With rigid-ion Morse (force field), we obtain for Mg5Zn7Ge6O24 in P1, No. 1 a Hill-averaged shear modulus GH of 30.38 GPa, an aggregate Young's modulus Y (VRH) of 83.86 GPa, a Γ-point frequency of the computational cell's topmost phonon branch of 883.3 cm⁻¹, a mixing energy relative to Zn2GeO4 and Mg2GeO4 in the R-3 structure of -0.290 meV per atom, an isotropic Poisson ratio (VRH) of 0.380 and a polycrystalline longitudinal sound velocity of 6.166 km/s.
With r²SCAN+SOC, we obtain for neutral V(Si) in BaGa3Si in I4mm, No. 107 (45-atom cell) a D(E) averaged from about 0.4 eV below to about 0.4 eV above EF of 0.278 states/eV per atom.
Calculations on SrLaPt2P2(11-20) surface in P-3m1, No. 164 (6.2 Å film) with r²SCAN+SOC yield a D(E) averaged from about 0.2 eV below to about 0.2 eV above EF of 0.780 states/eV per atom.
With r²SCAN, we obtain for the (11-20) surface of Pb4SnSSe4 in R3m (8.5 Å film) an ionization energy of 4.6 eV.
With HSE06, we obtain for a (11-20) film of V2IrC (about 7 Å thick (on the ordered crystal's own axes), with Cu for the outermost Ir) an electron work function of 3.8 eV.
Calculations on Cd2HgO3 in R-3m, No. 166 with GGA-PBEsol yield a D(E) averaged from about 0.2 eV below to about 0.2 eV above EF of 0.141 states/eV per atom, a Hill-averaged shear modulus GH of 12.35 GPa, an aggregate Young's modulus Y (VRH) of 35.71 GPa, a C11 of 131.5 GPa, a C12 of 75.92 GPa and a C13 of 94.13 GPa.
With LDA, we obtain for neutral V(Sr) in SrHfIr2Al in I-4m2, No. 119 (25-atom cell) a D(E) averaged from about 0.4 eV below to about 0.4 eV above EF of 0.496 states/eV per atom.
With r²SCAN, we obtain for Ti6Co7 in R-3m (remark: doubtful) a magnetization M of 0.5 μ_B/atom.
Calculations on La3NiAl5 in P-62m, No. 189 with PET-OMat-S (machine-learned potential) yield a Hill-averaged shear modulus GH of 35.15 GPa, an aggregate Young's modulus Y (VRH) of 88.59 GPa, a C11 of 88.83 GPa, a C12 of 42.02 GPa, a C13 of 46.23 GPa and a C33 of 111.9 GPa.
Calculations on CaAg2GeSi in I4mm, No. 107 with r²SCAN-L yield a D(E) averaged from about 0.4 eV below to about 0.4 eV above EF of 0.315 states/eV per atom.
Calculations on CrRh in P4/mmm with HISS yield a calculated electronic band gap of 0.0 eV.
Calculations on neutral Sb(Te) (next to 3 Au, 2 Ba and 1 Sb) in BaAuSbTe3 in P2_1/m, No. 11 (24-atom cell) with r²SCAN yield an average outward breathing displacement of the defect's nearest neighbours of -0.069 angstrom and a largest displacement magnitude among host-lattice atoms of 0.448 angstrom.
With LDA, we obtain for Mg(In) (site 4 of 5) in In5GaP2Sb4 in Pmm2, No. 25 (1 in 10) (remark: doubtful: it includes the strain energy of another functional's geometry) an energy of substitution of 0.0 eV.
With PET-MAD-S 1.6 (machine-learned potential), we obtain for LiAgIn4Se6I2 in P1, No. 1 an E_f of -0.8 eV atom⁻¹.
Calculations on neutral Zn(V) in VZn3Ga3 in R-3m, No. 166 (28-atom cell) with HSE06 yield a D(E) averaged from about 0.4 eV below to about 0.4 eV above EF of 0.230 states/eV per atom.
Calculations on Sr2IrGe in R3m with r²SCAN yield a D(E) averaged from about 0.4 eV below to about 0.4 eV above EF of 0.762 states/eV per atom.
Calculations on PdNi5 in P-3m1, No. 164 with r²SCAN+rVV10 yield an E_f of 0.1 eV atom⁻¹.
Calculations on YPd2Sn2 in P4/nmm, No. 129 with SG4 yield a D(E) averaged from about 0.2 eV below to about 0.2 eV above EF of 0.559 states/eV per atom.
With GGA-PBEsol, we obtain for a (11-20) film of YHfP2 (about 8 Å thick (on the ordered crystal's own axes), with Er for the outermost Y) a D(E) averaged from about 0.2 eV below to about 0.2 eV above EF of 1.183 states/eV per atom, an electron spin polarization in an energy window around EF of -71.36 % and a largest local spin magnetic moment μ_spin of 2.415 μB.
Calculations on Cd(Mg) (15-fold site) in CaMg6Zn6 in P6/mmm, No. 191 (1 in 18) with r²SCAN+SOC yield a D(E) averaged from about 0.4 eV below to about 0.4 eV above EF of 0.287 states/eV per atom.
With r²SCAN, we obtain for BaInP in Pnma, No. 62 an E_f of -1.0 eV atom⁻¹.
With r²SCAN, we obtain for neutral Se(Hf) (next to 2 S and 4 Se) in a sheet of HfSSe (36-atom cell) an ionization energy of 6.3 eV.
With GGA-PBEsol, we obtain for TaRu2 in I4_1/amd, No. 141 a minimum optical phonon frequency ω_min at the Γ point (imaginary modes negative) of 59.16 cm⁻¹.
Calculations on the (11-20) surface of Nb4AlGeC2 in P-6m2 (4.7 Å film) with r²SCAN yield a surface formation energy of 2.4 J m⁻².
Calculations on the (11-20) surface of Cd3Hg2STe4 in R3m (9.0 Å film) with LDA (remark: doubtful: it includes the strain energy of another functional's geometry) yield a surface formation energy of 0.3 J m⁻².
With HSE06, we obtain for CaLa2Ir(11-20) surface in R-3m, No. 166 (4.1 Å film) a calculated electronic band gap of 0.0 eV.
Calculations on Sb(V) in TiAl3-type VPt3 (1 in 8) with HSE06 (remark: doubtful: it includes the strain energy of another functional's geometry) yield an energy of substitution of 1.6 eV.
Calculations on Ge(Al) (12-fold site) in Al3C in R-3m, No. 166 (1 in 21) with r²SCAN yield a D(E) averaged from about 0.4 eV below to about 0.4 eV above EF of 0.209 states/eV per atom.
With LDA, we obtain for CoGa2 in P4/mmm, No. 123 (remark: doubtful: it includes the strain energy of another functional's geometry) an E_f of -0.3 eV atom⁻¹.
Calculations on neutral V(Cs) in CsCdCl2Br in P4/mmm, No. 123 (40-atom cell) with HSE06 (remark: doubtful: the k-mesh, or the interpolation on it, may be too coarse) yield a calculated largest energy gap near the Fermi level of 2.398 eV.
With HISS, we obtain for the (100) surface of Y3GeTe2 in Immm (6.3 Å film) (remark: doubtful: it includes the strain energy of another functional's geometry) a surface formation energy of 1.2 J m⁻².
With optB88-vdW, we obtain for In2B2As3Sb(010) surface in Cm, No. 8 (5.6 Å film) a D(E) averaged from about 0.2 eV below to about 0.2 eV above EF of 0.216 states/eV per atom.